First-principles data

[LDA] MoPt3 intermetallic (space group Pmmn, orthorhombic): average volume per atom = 14.8 Å³/atom
[HSE06] half-Heusler TiPtGe, +1.6% biaxial strain in the (001) plane: average volume per atom = 17.6 Å³/atom